Simulation summary

crystal; space group; case; functional; remark; result
Sc5Y2N7; Immm, orthorhombic; strained +4.5% in shear between [010] and [001]; PBEsol; -; "density of states within about 0.4 eV of the Fermi energy 0.044 states/eV per atom; strain energy 11.19 meV/atom; shear stress σs 6.570 GPa"
MnPtTe2; P-3m1; -0.75% uniaxial strain along [11-20]; PBE; -; "density of states within about 0.4 eV of the Fermi energy 0.649 states/eV per atom; largest single-site spin moment (m_max) 3.598 μ_B; strain energy -0.115 meV/atom; uniaxial normal stress (compression negative) -0.021 GPa"
TaNb7N8; Fmm2; -; PBEsol; -; density of states within about 0.4 eV of the Fermi energy 0.122 states/eV per atom
Zr7C3N4; C2/m, monoclinic; (001) in-plane biaxial strain of -1.6%; PBEsol; -; density of states within about 0.4 eV of the Fermi energy 0.264 states/eV per atom
BiIn6Au2; P-3m1, trigonal; -; r2SCAN; -; density of states within about 0.4 eV of the Fermi energy 0.360 states/eV per atom
MgAl; Imma; -; AM05; -; density of states within about 0.4 eV of the Fermi energy 0.421 states/eV per atom
CrMoO4; Cmm2, orthorhombic; -; PBEsol; -; "density of states within about 0.4 eV of the Fermi energy 0.316 states/eV per atom; largest single-site spin moment (m_max) 2.396 μ_B"
ZnMn4O8; C2/m, monoclinic; -; revPBE; doubtful; "density of states within about 0.4 eV of the Fermi energy 0.320 states/eV per atom; spin polarization near EF 44.25 %"
Sn4Cu9Ag3; Pm, monoclinic; -; r2SCAN+D3(BJ); doubtful; density of states within about 0.4 eV of the Fermi energy 0.239 states/eV per atom
NiCo3Si8; Pm-3m, cubic; -; revPBE; doubtful; density of states within about 0.4 eV of the Fermi energy 0.289 states/eV per atom
Nb2ZrSiO8; Pmm2; on the lattice of Nb2ZrTiO8; PBEsol; doubtful; density of states within about 0.4 eV of the Fermi energy 0.451 states/eV per atom
Mo2WNbSe8; P-6m2, hexagonal; [1-100] axis strained uniaxially by +1.5%; GFN1-xTB (tight binding); doubtful: it relaxed to a cell whose proportions differ from the given one's by over 8%; "density of states within about 0.4 eV of the Fermi energy 0.334 states/eV per atom; strain energy 1.681 meV/atom; uniaxial normal stress (compression negative) 1.790 GPa"
MoReSn2S8; P3m1; -; r2SCAN; -; density of states within about 0.4 eV of the Fermi energy 0.189 states/eV per atom
NbCrS4; Cmmm, orthorhombic; AFM stacking of FM (001) layers; revPBE; -; "density of states within about 0.4 eV of the Fermi energy 0.467 states/eV per atom; largest single-site spin moment (m_max) 2.615 μ_B; E − E(FM start) 25.08 meV per Cr atom"
MoHfSi; Pnma, orthorhombic; strained +4.5% in shear between [010] and [001]; WC; -; density of states within about 0.4 eV of the Fermi energy 0.431 states/eV per atom
Al3Mn6TaAs3; P-6m2, hexagonal; -3.6% (0001) biaxial strain, out-of-plane dimension fixed; PBEsol; -; "density of states within about 0.4 eV of the Fermi energy 0.839 states/eV per atom; spin polarization near EF 23.21 %; largest single-site spin moment (m_max) 1.632 μ_B; strain energy 49.86 meV/atom; mean biaxial stress (tension positive) -16.66 GPa"